First-principles data

1. TiN(100) (bare) vs. a-Si3N4 (NH2: 4.3 nm⁻², NH: 4.3 nm⁻²), initial uptake of bis(ethylcyclopentadienyl)ruthenium after the inhibitor trimethoxy(propyl)silane (100 Pa; a full layer wherever it stays), precursor partial pressure 10 Pa: transition-state theory on optB88-vdW//r2SCAN+rVV10 (no better than guessing on published processes) (remark: r2SCAN+rVV10 missed its lab check on sticking probabilities; first steps on ideal surfaces, not a film's selectivity; one patch of a glass that a learned potential made; the slab has a lower form; this approach missed its lab check on selectivity) log10 of the uptake rate on TiN(100) over that on Si3N4 (150 °C) -1.0